{"formula": "Cs₂SnSeS₂", "sg": "C2/m", "xc": "r²SCAN+rVV10", "bulk modulus B0 [GPa]": 17}
{"formula": "La3RuSbSiO2Br", "sg": "P4/nmm", "xc": "r²SCAN+rVV10", "bulk modulus B0 [GPa]": 76}